Relaxed structures from a DFT study of interstitial V at the 30° Shockley partial in Si (Fd-3m)

They can include metastable forms and reference structures, such as a clean host or a free molecule. Learned potentials proposed many of the starting structures, and made any amorphous part.

The defect in the dipole's cell (Si576V, charge -1, net moment 4 μB), relaxed in r2SCAN:
577
Lattice="20.5541 -18.8822 0.9265 19.5229 18.8822 -0.7957 0 0 15.3992" pbc="T T T"
Si 11.993 9.029 -0.317
Si 27.566 9.825 -0.264
Si 16.499 5.889 -0.152
Si 25.381 6.671 -0.176
Si 25.362 9.019 -0.185
Si 14.232 9.811 -0.204
Si 14.258 12.178 -0.184
Si 16.55 3.533 -0.085
Si 23.223 3.531 -0.071
Si 23.17 5.883 -0.126
Si 18.725 6.668 -0.124
Si 18.706 9.024 -0.14
Si 20.93 9.806 -0.136
Si 20.939 12.163 -0.107
Si 23.159 12.949 -0.133
Si 16.5 12.954 -0.118
Si 23.193 15.305 -0.067
Si 21.016 2.741 -0.046
Si 16.558 15.314 -0.046
Si 18.801 16.107 -0.02
Si 12.38 -0.41 0.143
Si 18.914 -0.397 0.084
Si 14.552 0.39 0.072
Si 21.117 0.388 0.065
Si 12.424 -2.777 0.269
Si 25.755 -2.763 0.261
Si 28.088 -6.664 0.406
Si 10.289 -6.034 0.436
Si 10.285 -3.725 0.437
Si 30.326 -3.455 0.448
Si 30.323 -5.843 0.509
Si 8.049 -6.726 0.556
Si 5.878 -2.773 0.671
Si 32.589 -2.711 0.815
Si 5.953 -0.392 0.848
Si 3.788 0.409 0.939
Si 39.552 -0.408 1.063
Si 37.363 0.398 1.112
Si 32.778 -0.363 1.225
Si 4.066 2.764 1.162
Si 6.334 3.53 1.244
Si 6.378 5.895 1.321
Si 33.124 3.616 1.423
Si 33.138 5.953 1.479
Si 8.628 6.648 1.52
Si 28.694 6.724 1.621
Si 28.687 9.062 1.635
Si 10.877 9.839 1.582
Si 9.187 -0.623 1.718
Si 10.951 2.695 1.681
Si 30.918 2.899 1.666
Si 13.136 5.88 1.681
Si 26.501 5.893 1.737
Si 15.356 9.031 1.735
Si 24.253 9.799 1.75
Si 13.175 3.517 1.763
Si 26.541 3.538 1.789
Si 19.841 5.881 1.809
Si 15.367 6.669 1.758
Si 22.059 6.664 1.8
Si 22.037 9.016 1.786
Si 17.589 9.81 1.781
Si 24.254 12.148 1.774
Si 17.606 12.17 1.809
Si 19.837 12.953 1.827
Si 28.82 -0.386 1.926
Si 17.678 2.744 1.863
Si 24.342 2.744 1.853
Si 19.895 3.527 1.868
Si 19.887 15.311 1.898
Si 22.113 16.107 1.882
Si 15.598 -0.399 2.045
Si 22.256 -0.403 1.988
Si 11.247 0.369 2.04
Si 17.802 0.392 2.007
Si 24.455 0.392 1.958
Si 17.968 -16.115 2.092
Si 20.193 -15.319 2.076
Si 20.178 -3.536 2.118
Si 15.728 -2.752 2.132
Si 22.395 -2.754 2.125
Si 20.242 -12.961 2.15
Si 15.827 -12.154 2.202
Si 22.471 -12.177 2.168
Si 15.825 -9.805 2.23
Si 22.488 -9.818 2.199
Si 18.04 -9.024 2.194
Si 24.722 -9.04 2.247
Si 18.017 -6.672 2.183
Si 24.711 -6.677 2.227
Si 13.572 -5.904 2.245
Si 20.234 -5.89 2.174
Si 13.529 -3.551 2.195
Si 26.905 -3.527 2.226
Si 11.388 -9.062 2.349
Si 26.944 -5.89 2.305
Si 9.171 -2.883 2.329
Si 29.133 -2.705 2.305
Si 30.9 0.603 2.311
Si 29.202 -9.852 2.404
Si 11.376 -6.724 2.372
Si 31.45 -6.662 2.466
Si 6.942 -5.956 2.5
Si 6.962 -3.617 2.546
Si 33.697 -5.899 2.655
Si 33.739 -3.532 2.724
Si 7.257 0.366 2.698
Si 36.009 -2.769 2.81
Si 2.718 -0.406 2.857
Si 0.528 0.399 2.908
Si 36.274 -0.412 3.023
Si 34.103 0.395 3.091
Si 7.479 2.706 3.152
Si 34.199 2.77 3.302
Si 32.029 6.716 3.424
Si 9.75 3.434 3.538
Si 9.754 5.825 3.478
Si 29.791 6.017 3.546
Si 11.993 9.029 3.534
Si 29.78 3.705 3.556
Si 11.989 6.649 3.579
Si 14.23 9.817 3.647
Si 27.581 9.813 3.588
Si 14.317 2.736 3.729
Si 27.642 2.765 3.715
Si 16.494 5.884 3.699
Si 23.18 5.882 3.722
Si 18.72 6.666 3.726
Si 25.391 6.673 3.671
Si 18.706 9.023 3.709
Si 25.368 9.023 3.664
Si 20.93 9.807 3.714
Si 14.251 12.188 3.669
Si 20.945 12.164 3.74
Si 16.494 12.957 3.736
Si 23.168 12.95 3.715
Si 27.698 0.401 3.833
Si 21.022 2.742 3.803
Si 16.543 3.527 3.768
Si 23.23 3.528 3.777
Si 16.545 15.317 3.811
Si 23.215 15.308 3.778
Si 18.786 16.107 3.835
Si 18.95 -0.396 3.926
Si 25.525 -0.402 3.914
Si 21.152 0.389 3.909
Si 21.278 -16.115 3.994
Si 16.885 -15.312 4.04
Si 23.52 -15.321 4.021
Si 19.057 -2.749 4.033
Si 12.228 -0.428 4.05
Si 14.441 0.387 3.953
Si 16.92 -12.956 4.11
Si 23.577 -12.962 4.096
Si 19.139 -12.17 4.084
Si 19.147 -9.814 4.115
Si 21.371 -9.032 4.121
Si 21.352 -6.676 4.107
Si 16.904 -5.891 4.109
Si 23.578 -5.898 4.136
Si 16.849 -3.539 4.057
Si 23.526 -3.542 4.071
Si 12.417 -2.773 4.126
Si 25.746 -2.748 4.112
Si 25.82 -12.187 4.163
Si 12.509 -9.834 4.244
Si 25.845 -9.82 4.186
Si 14.714 -9.029 4.165
Si 14.694 -6.679 4.158
Si 28.086 -9.04 4.302
Si 28.093 -6.662 4.255
Si 10.245 -5.913 4.294
Si 10.226 -3.552 4.301
Si 30.344 -3.456 4.29
Si 8.046 -6.723 4.409
Si 30.332 -5.843 4.354
Si 5.919 -2.793 4.514
Si 32.627 -2.733 4.649
Si 6.133 -0.43 4.636
Si 3.926 0.392 4.743
Si 30.923 0.611 4.756
Si 39.487 -0.406 4.949
Si 32.984 -0.402 5.001
Si 37.292 0.398 5.008
Si 4.085 2.756 5.001
Si 6.348 3.52 5.077
Si 6.387 5.888 5.162
Si 33.133 3.614 5.25
Si 33.141 5.951 5.325
Si 30.932 2.867 5.389
Si 8.633 6.647 5.365
Si 10.876 9.842 5.432
Si 10.923 2.681 5.546
Si 13.127 5.869 5.534
Si 28.699 6.717 5.508
Si 28.689 9.055 5.505
Si 13.159 3.502 5.618
Si 26.538 3.545 5.641
Si 26.5 5.897 5.593
Si 15.36 6.662 5.607
Si 22.061 6.663 5.646
Si 15.355 9.026 5.581
Si 22.037 9.015 5.635
Si 17.589 9.806 5.63
Si 24.253 9.796 5.599
Si 24.25 12.145 5.628
Si 28.971 -0.365 5.699
Si 17.683 2.745 5.71
Si 24.341 2.743 5.711
Si 19.899 3.528 5.717
Si 19.844 5.882 5.657
Si 17.61 12.166 5.655
Si 19.84 12.952 5.673
Si 19.894 15.31 5.739
Si 22.122 16.108 5.721
Si 17.825 0.393 5.831
Si 24.447 0.39 5.837
Si 20.183 -15.318 5.933
Si 15.63 -0.4 5.852
Si 22.249 -0.402 5.859
Si 17.954 -16.116 5.951
Si 20.237 -12.96 6.003
Si 15.828 -12.154 6.049
Si 22.467 -12.173 6.021
Si 22.488 -9.814 6.049
Si 18.04 -9.024 6.045
Si 18.016 -6.672 6.037
Si 20.233 -5.89 6.026
Si 13.535 -3.555 6.044
Si 20.177 -3.536 5.97
Si 15.732 -2.753 5.974
Si 22.394 -2.754 5.977
Si 11.092 0.35 5.99
Si 15.824 -9.805 6.08
Si 24.722 -9.034 6.099
Si 24.717 -6.671 6.076
Si 13.577 -5.908 6.087
Si 26.918 -3.514 6.068
Si 29.155 -2.695 6.139
Si 11.389 -9.068 6.174
Si 11.38 -6.731 6.173
Si 26.952 -5.881 6.152
Si 29.203 -9.853 6.253
Si 31.445 -6.659 6.32
Si 9.144 -2.872 6.307
Si 6.937 -5.96 6.357
Si 6.944 -3.622 6.426
Si 33.691 -5.896 6.516
Si 33.729 -3.527 6.596
Si 35.993 -2.764 6.671
Si 2.777 -0.405 6.652
Si 0.584 0.399 6.714
Si 7.093 0.395 6.651
Si 36.152 -0.4 6.922
Si 9.143 -0.619 6.962
Si 33.943 0.423 7.023
Si 7.45 2.725 7.022
Si 34.16 2.784 7.161
Si 9.747 5.831 7.332
Si 32.031 6.716 7.273
Si 9.734 3.443 7.394
Si 29.848 3.546 7.394
Si 29.832 5.906 7.392
Si 11.985 6.65 7.43
Si 11.993 9.028 7.382
Si 27.57 9.818 7.437
Si 16.498 5.89 7.547
Si 25.384 6.669 7.523
Si 25.363 9.018 7.514
Si 14.233 9.811 7.494
Si 14.258 12.178 7.514
Si 27.845 0.421 7.64
Si 14.33 2.737 7.575
Si 27.658 2.765 7.558
Si 16.55 3.533 7.615
Si 23.227 3.528 7.63
Si 23.173 5.881 7.573
Si 18.724 6.668 7.576
Si 18.706 9.025 7.559
Si 20.93 9.806 7.564
Si 20.939 12.163 7.592
Si 23.158 12.949 7.566
Si 16.501 12.953 7.58
Si 23.193 15.305 7.632
Si 25.634 -0.396 7.737
Si 21.018 2.74 7.654
Si 16.559 15.313 7.653
Si 18.802 16.107 7.679
Si 21.291 -16.115 7.836
Si 12.379 -0.411 7.844
Si 18.917 -0.397 7.785
Si 14.551 0.39 7.772
Si 21.123 0.387 7.766
Si 16.863 -15.317 7.895
Si 23.531 -15.323 7.86
Si 23.583 -12.964 7.939
Si 19.133 -12.173 7.936
Si 16.842 -3.536 7.908
Si 23.535 -3.535 7.918
Si 19.051 -2.75 7.884
Si 16.911 -12.959 7.962
Si 25.825 -12.193 8.007
Si 19.147 -9.815 7.965
Si 25.847 -9.824 8.033
Si 14.709 -9.032 8.016
Si 21.372 -9.031 7.971
Si 14.684 -6.682 8.011
Si 21.357 -6.674 7.956
Si 16.895 -5.89 7.96
Si 23.584 -5.893 7.985
Si 12.424 -2.778 7.968
Si 25.761 -2.746 7.957
Si 12.495 -9.819 8.095
Si 28.089 -6.66 8.106
Si 10.289 -6.035 8.136
Si 10.285 -3.726 8.137
Si 30.327 -3.444 8.148
Si 28.086 -9.041 8.151
Si 30.324 -5.836 8.207
Si 8.05 -6.73 8.256
Si 5.877 -2.773 8.37
Si 32.599 -2.715 8.523
Si 5.953 -0.392 8.546
Si 3.789 0.41 8.636
Si 39.553 -0.407 8.759
Si 37.362 0.398 8.809
Si 4.066 2.764 8.861
Si 6.334 3.53 8.943
Si 32.82 -0.373 8.966
Si 6.378 5.895 9.02
Si 33.118 3.607 9.132
Si 33.137 5.946 9.179
Si 8.628 6.649 9.219
Si 28.705 6.709 9.317
Si 28.692 9.049 9.335
Si 10.877 9.841 9.28
Si 9.186 -0.623 9.417
Si 10.95 2.695 9.38
Si 30.911 2.873 9.363
Si 13.136 5.88 9.38
Si 26.506 5.896 9.437
Si 15.356 9.031 9.434
Si 24.253 9.799 9.448
Si 13.174 3.518 9.463
Si 26.55 3.545 9.489
Si 19.842 5.881 9.509
Si 15.367 6.67 9.457
Si 22.06 6.664 9.499
Si 22.038 9.016 9.485
Si 17.589 9.81 9.481
Si 24.254 12.148 9.473
Si 17.606 12.17 9.509
Si 19.836 12.953 9.526
Si 28.837 -0.377 9.647
Si 24.484 0.39 9.647
Si 17.679 2.745 9.562
Si 24.352 2.743 9.554
Si 19.896 3.527 9.568
Si 19.887 15.311 9.597
Si 22.113 16.107 9.581
Si 15.598 -0.399 9.744
Si 22.277 -0.401 9.683
Si 11.246 0.369 9.74
Si 17.803 0.392 9.706
Si 17.967 -16.116 9.791
Si 20.192 -15.319 9.774
Si 20.242 -12.962 9.849
Si 20.181 -3.535 9.817
Si 15.727 -2.753 9.832
Si 22.399 -2.753 9.823
Si 15.824 -12.156 9.903
Si 22.471 -12.178 9.867
Si 15.824 -9.807 9.93
Si 22.488 -9.818 9.898
Si 18.04 -9.025 9.893
Si 24.721 -9.04 9.947
Si 18.018 -6.672 9.882
Si 24.711 -6.678 9.926
Si 13.572 -5.905 9.944
Si 20.235 -5.889 9.873
Si 13.529 -3.552 9.895
Si 26.905 -3.526 9.923
Si 11.389 -9.065 10.049
Si 26.943 -5.889 10.004
Si 9.17 -2.883 10.028
Si 29.13 -2.704 10.007
Si 30.897 0.615 9.961
Si 29.202 -9.852 10.103
Si 11.376 -6.726 10.072
Si 31.45 -6.66 10.164
Si 6.942 -5.956 10.198
Si 6.961 -3.617 10.245
Si 33.7 -5.906 10.356
Si 33.745 -3.542 10.429
Si 7.255 0.366 10.397
Si 36.013 -2.773 10.511
Si 2.719 -0.406 10.554
Si 0.529 0.399 10.604
Si 36.294 -0.419 10.726
Si 34.13 0.385 10.811
Si 7.479 2.706 10.852
Si 34.205 2.762 11.005
Si 32.031 6.716 11.123
Si 9.749 3.434 11.237
Si 9.754 5.825 11.177
Si 11.992 9.03 11.233
Si 29.797 3.696 11.269
Si 29.796 6.01 11.254
Si 11.989 6.65 11.279
Si 14.231 9.815 11.347
Si 27.58 9.814 11.282
Si 14.317 2.737 11.429
Si 27.651 2.772 11.417
Si 16.494 5.885 11.398
Si 23.182 5.883 11.421
Si 18.72 6.666 11.425
Si 25.393 6.675 11.37
Si 18.706 9.023 11.408
Si 25.368 9.025 11.362
Si 20.93 9.807 11.413
Si 14.252 12.184 11.371
Si 20.945 12.165 11.44
Si 16.494 12.955 11.437
Si 23.167 12.95 11.414
Si 27.707 0.411 11.544
Si 21.027 2.742 11.501
Si 16.543 3.527 11.467
Si 23.235 3.529 11.476
Si 16.547 15.315 11.513
Si 23.215 15.308 11.478
Si 18.787 16.107 11.535
Si 18.954 -0.395 11.621
Si 25.535 -0.399 11.62
Si 21.158 0.389 11.601
Si 21.278 -16.115 11.692
Si 16.887 -15.314 11.739
Si 23.52 -15.321 11.719
Si 19.059 -2.749 11.731
Si 12.228 -0.427 11.749
Si 14.441 0.387 11.651
Si 16.92 -12.957 11.809
Si 23.577 -12.962 11.795
Si 19.139 -12.171 11.784
Si 19.147 -9.814 11.815
Si 21.371 -9.032 11.82
Si 21.352 -6.676 11.807
Si 16.905 -5.891 11.808
Si 23.578 -5.898 11.836
Si 16.851 -3.538 11.756
Si 23.527 -3.541 11.77
Si 12.417 -2.773 11.825
Si 25.748 -2.747 11.812
Si 25.82 -12.187 11.862
Si 12.51 -9.834 11.944
Si 25.845 -9.82 11.885
Si 14.715 -9.028 11.865
Si 14.695 -6.679 11.857
Si 28.086 -9.039 12.001
Si 28.094 -6.66 11.955
Si 10.245 -5.913 11.992
Si 10.226 -3.552 12
Si 30.345 -3.451 11.991
Si 8.046 -6.723 12.106
Si 30.333 -5.841 12.052
Si 5.918 -2.792 12.212
Si 6.132 -0.43 12.336
Si 32.633 -2.739 12.351
Si 3.924 0.392 12.442
Si 30.944 0.576 12.438
Si 39.497 -0.407 12.648
Si 33.007 -0.411 12.71
Si 37.306 0.396 12.71
Si 4.085 2.756 12.701
Si 6.348 3.52 12.777
Si 6.387 5.888 12.861
Si 33.141 3.608 12.953
Si 33.144 5.947 13.021
Si 30.947 2.85 13.108
Si 8.632 6.647 13.064
Si 10.876 9.842 13.132
Si 10.923 2.681 13.245
Si 13.126 5.87 13.233
Si 28.692 6.732 13.198
Si 28.687 9.067 13.202
Si 13.159 3.502 13.317
Si 26.541 3.551 13.338
Si 26.498 5.902 13.294
Si 15.361 6.662 13.307
Si 22.061 6.664 13.345
Si 15.355 9.025 13.282
Si 22.037 9.016 13.334
Si 17.589 9.806 13.33
Si 24.252 9.797 13.298
Si 24.25 12.145 13.328
Si 28.965 -0.397 13.398
Si 17.683 2.746 13.408
Si 24.343 2.748 13.412
Si 19.899 3.528 13.414
Si 19.844 5.882 13.356
Si 17.61 12.165 13.356
Si 19.84 12.952 13.373
Si 19.894 15.31 13.44
Si 22.122 16.107 13.421
Si 15.632 -0.399 13.549
Si 17.827 0.394 13.527
Si 24.435 0.395 13.528
Si 17.959 -16.117 13.649
Si 20.186 -15.318 13.631
Si 22.241 -0.402 13.556
Si 20.238 -12.961 13.702
Si 15.829 -12.155 13.749
Si 22.467 -12.174 13.72
Si 22.487 -9.815 13.749
Si 18.04 -9.024 13.745
Si 18.016 -6.672 13.736
Si 20.233 -5.89 13.726
Si 13.536 -3.554 13.743
Si 20.176 -3.536 13.669
Si 15.733 -2.753 13.673
Si 22.393 -2.755 13.676
Si 11.092 0.35 13.689
Si 15.825 -9.806 13.78
Si 24.721 -9.036 13.798
Si 24.714 -6.674 13.775
Si 13.578 -5.906 13.786
Si 26.913 -3.522 13.767
Si 29.15 -2.713 13.846
Si 11.389 -9.064 13.872
Si 11.38 -6.728 13.872
Si 26.948 -5.886 13.852
Si 29.202 -9.853 13.952
Si 31.445 -6.658 14.019
Si 9.144 -2.872 14.006
Si 6.936 -5.959 14.054
Si 6.944 -3.622 14.124
Si 33.691 -5.898 14.217
Si 33.731 -3.53 14.297
Si 35.993 -2.763 14.372
Si 2.778 -0.405 14.354
Si 0.585 0.398 14.417
Si 7.092 0.394 14.35
Si 36.163 -0.399 14.622
Si 9.143 -0.619 14.661
Si 33.955 0.425 14.719
Si 7.449 2.724 14.722
Si 34.169 2.784 14.86
Si 9.746 5.831 15.031
Si 32.046 6.729 14.968
Si 9.734 3.443 15.093
Si 29.815 3.629 15.094
Si 29.835 5.964 15.089
Si 11.985 6.65 15.13
V 30.209 1.108 15.178
Si 27.746 0.402 15.337
Si 14.331 2.737 15.274
Si 27.648 2.763 15.256
Si 25.57 -0.419 15.445
Si 21.291 -16.115 15.536
Si 16.87 -15.316 15.594
Si 23.531 -15.324 15.56
Si 23.583 -12.964 15.639
Si 19.134 -12.173 15.636
Si 16.843 -3.535 15.608
Si 23.528 -3.541 15.619
Si 19.051 -2.749 15.583
Si 16.913 -12.959 15.661
Si 25.825 -12.194 15.707
Si 19.147 -9.816 15.665
Si 25.846 -9.825 15.733
Si 14.712 -9.027 15.715
Si 21.371 -9.033 15.671
Si 14.686 -6.678 15.71
Si 21.354 -6.676 15.656
Si 16.896 -5.888 15.66
Si 23.581 -5.897 15.685
Si 12.498 -9.809 15.793
Si 28.085 -9.043 15.851
